Computed values

Formula  Symmetry  Case  Method  VBM depth below vacuum [eV]
YFBr₂  #71  2D sheet, 4L  HSE06+D3  8.30